{"compound": "In1 K1 Se1", "space_group": "#63", "system": "with the lattice vectors of KAuSe", "method": "PET-OMat-S (machine-learned potential)", "lowest optical phonon at the zone centre (negative if imaginary) [cm⁻¹]": -73.02}